Computed values

crystal & symmetry & experiment & method & remark & result \\
\hline
Fe2MnPdNi4 & Pmmm & - & PBEsol & not the ground state & ρ 9.148 g/cm³; mean distance to the closest neighbouring atom 2.472 Å; cell length a 3.572 Å; unit-cell parameter b 3.577 Å; lattice parameter c 7.214 Å; mean Mn-site bond distance (CN = 12) 2.590 Å \\
18H-SiC & P3m1 & SiC (phase not stated): formation enthalpy -65.3 kJ/mol (298 K) & PET-OMAD-S+D3(BJ) (machine-learned potential) & - & heat of formation -0.3 eV/atom \\